Computed values

[MACE-MPA-0+D3(BJ) (machine-learned potential)] BaCaO12Sb4 (P-31m, trigonal) (remark: without LO-TO splitting): top zone-centre optical mode = 656 cm^-1
[DFT (PBE)] AgMo2Pt (Pmm2, orthorhombic), -1% uniaxial strain parallel to [001]: distance from Pt to its farthest first-shell neighbor = 2.894 Å, ⟨ε⊥⟩ = 0.260 %
[DFT-LDA] Al2NP (P-3m1, trigonal): V/N = 16.3 Å³ per atom
[SevenNet-0 (machine-learned potential)] As2In5P3 (I-4m2, tetragonal): B0 = 53 GPa
[PBE+D3(BJ)] In4Se3S (P3m1), -1.2% biaxial strain in the (0001) plane: (0001) out-of-plane strain = 0.910 %
[PET-OMAD-S+D3(BJ) (machine-learned potential)] CuAu-ordered AlAs2Ga (P-4m2, tetragonal), +1% uniaxial strain parallel to [100]: strain energy = 0.685 meV/atom, uniaxial stress (tension positive) = 0.981 GPa
[GFN1-xTB (tight binding)] 6H-SiC (P63mc), +2% biaxial strain in the (0001) plane, other dimensions held: electron effective mass m* = 0.62 m₀; vs experiment: unstrained SiC (6H, P63mc): electron mass 0.69 m_e
[HSE06 hybrid DFT] BiSbTe3 (C2/m, monoclinic), C2/m ordering, 56% unlike pairs: theoretical Eg = 0.34 eV
[Stillinger-Weber (force field)] Zn2STe (P3m1): Voigt–Reuss–Hill shear modulus = 36.46 GPa, polycrystalline Young's modulus (Hill) = 96.98 GPa, c11 = 173.4 GPa, c12 = 87.75 GPa, c13 = 58.42 GPa, c33 = 123.1 GPa
[optB88-vdW] Zr4Al2CO (P-31m) (remark: doubtful: it includes the strain energy of another functional's geometry): relative energy vs. P-3m1 ordering = -40.34 meV/atom
[HSE06@PBE] BiClO (P4/nmm, tetragonal), using the YOCl cell parameters: theoretical minimum direct band gap = 3.691 eV; vs experiment: unstrained BiClO (P4/nmm): smallest direct gap 3.5 eV (298 K, optical absorption)
[PET-MAD-S 1.6 (machine-learned potential)] Cu5S4Te (Cm, monoclinic): V/N = 18.5 Å³ per atom
[r2SCAN meta-GGA] Cu3S2Se2V (Cmm2, orthorhombic): distance from Se to its farthest first-shell neighbor = 2.418 Å
[DFT (PBEsol)] BaSrIrO4 (I4mm), +0.8% biaxial strain in the (001) plane: average DOS within approximately ±0.2 eV of the Fermi level = 0.549 states/eV per atom, strain energy = 1.657 meV/atom, average in-plane stress (tensile positive) = 2.570 GPa
[DFT (PBEsol)] Ti3Nb2Ru5 (P2/m), +1.6% uniaxial strain along [100]: average DOS within approximately ±0.2 eV of the Fermi level = 0.692 states/eV per atom, strain energy = 2.749 meV/atom, uniaxial stress (tension positive) = 4.037 GPa
[DFT (PBEsol)] Hf3TiO8 (Amm2): cell parameter a = 3.513 Å, b-axis lattice constant = 7.018 Å, unit cell dimension c = 10.26 Å, ρ = 9.337 g/cm^3, mean nearest-neighbour distance = 1.998 Å